formula, case, functional, remark, result
amorphous oxide with a metal composition of In:Ga:Zn = 1:2:1, "In atom (bonded to 5 O at 2.07 to 2.39 Å), defect-free, quenched sample 6", LAK on r²SCAN geometries, "such values missed their lab check, which had only other elements; a learned potential made the glass", quadrupole coupling C_Q of ¹¹⁵In 184 MHz
amorphous oxide of In and Ga in the atomic ratio 1:1, "In atom (neighbours O at 2.08, 2.15, 2.16, 2.22 and 2.44 Å; H at 1.82 Å; nearest metal Ga at 3.03 Å; 1.82 Å from the defect) at an O vacancy holding one H (charge -1; as H on metal; the missing O was bonded to 3 In and 1 Ga; nearest metals In at 1.6 Å, Ga at 1.7 Å, In at 2.4 Å, In at 2.4 Å and Ga at 3.6 Å)", HSE06 on r²SCAN geometries, "such values missed their lab check, which had only other elements; a learned potential made the glass; metals trap two of the electrons, and in HSE06 such forms are almost never as stable as charge +1", quadrupole coupling C_Q of ¹¹⁵In -312 MHz; field-gradient asymmetry η 0.58
amorphous In-Zn oxide (In:Zn = 1:1), "In atom (bonded to 5 O; 3.60 Å from the defect) at an O vacancy (charge 0; the missing O was bonded to 3 In; nearest metals In at 2.0 Å, In at 2.3 Å, In at 2.6 Å, Zn at 3.2 Å and Zn at 3.3 Å)", LAK on r²SCAN geometries, "such values missed their lab check, which had only other elements; a learned potential made the glass; it may ionize in a larger cell", quadrupole coupling C_Q of ¹¹⁵In -285 MHz
amorphous oxide with a metal composition of In:Ga:Zn = 10:1:1, "In atom (bonded to 5 O; 3.19 Å from the defect) at an O vacancy holding one H (charge +1; as H on metal; the missing O was bonded to 2 In and 1 Ga; nearest metals In at 1.8 Å, In at 2.2 Å, Ga at 2.8 Å, In at 3.2 Å and In at 3.6 Å)", r2SCAN, "such values missed their lab check, which had only other elements; a learned potential made the glass", quadrupole coupling C_Q of ¹¹⁵In -294 MHz; field-gradient asymmetry η 0.22
amorphous In-Ga oxide (In:Ga = 2:1), "In atom (with a share of the trapped electrons; neighbours O at 2.09, 2.11, 2.14 and 2.45 Å; nearest metal In at 2.81 Å; 3.11 Å from the defect) at interstitial H (charge -1; as a hydroxyl; nearest metals Ga at 2.4 Å, In at 2.6 Å, Ga at 2.8 Å, In at 3.0 Å and In at 3.1 Å)", HSE06 on r²SCAN geometries, "such values missed their lab check, which had only other elements; a learned potential made the glass; metals trap two of the electrons, and in HSE06 such forms are almost never as stable as charge +1", quadrupole coupling C_Q of ¹¹⁵In -211 MHz; field-gradient asymmetry η 0.78
amorphous oxide of In and Zn in the atomic ratio 2:1, "In atom (bonded to 6 O; 2.62 Å from the defect) at an O vacancy (charge +2; the missing O was bonded to 4 In; nearest metals In at 2.1 Å, In at 2.3 Å, In at 2.5 Å, In at 2.6 Å and In at 3.3 Å)", r2SCAN, "such values missed their lab check, which had only other elements; a learned potential made the glass", quadrupole coupling C_Q of ¹¹⁵In -211 MHz; field-gradient asymmetry η 0.75
amorphous In-Ga-Zn oxide (In:Ga:Zn = 3:1:1), "In atom (bonded to 5 O at 2.13 to 2.16 Å), defect-free, quenched sample 6", r²SCAN with semicore states, "such values missed their lab check, which had only other elements; a learned potential made the glass", quadrupole coupling C_Q of ¹¹⁵In 239 MHz
amorphous In-Zn oxide (In:Zn = 1:5), "In atom (bonded to 5 O; 3.41 Å from the defect) at interstitial H (charge -1; as a hydroxyl; nearest metals Zn at 2.0 Å, Zn at 2.3 Å, Zn at 2.5 Å, Zn at 2.5 Å and Zn at 2.8 Å)", HSE06 on r²SCAN geometries, "such values missed their lab check, which had only other elements; a learned potential made the glass; it may ionize in a larger cell; metals trap two of the electrons, and in HSE06 such forms are almost never as stable as charge +1", quadrupole coupling C_Q of ¹¹⁵In -134 MHz